{"formula": "hydroxylated monoclinic HfO2(001), with 7.6 bridging OH per nm²", "case": "N atom (in C12H29N3Ta; bonded to 2 C and Ta, and to Hf of the surface) of the adsorbed product of the step O-H* + Ta(NtBu)(NEt2)3 → O-Ta(NtBu)(NEt2)2* + HNEt2, coverage 0.95 per nm²", "xc": "r2SCAN ΔSCF on r2SCAN+rVV10 geometries", "remark": "not checked against measurements; the product may have lower forms", "core-level N 1s binding-energy shift relative to N bonded to 2 C and Ta in gaseous Ta(NtBu)(NEt2)3 [eV]": -0.08, "initial-state part of the N 1s shift (relative to N bonded to 2 C and Ta in gaseous Ta(NtBu)(NEt2)3) [eV]": 0.86, "final-state (screening) part of the N 1s shift (relative to N bonded to 2 C and Ta in gaseous Ta(NtBu)(NEt2)3) [eV]": -0.94}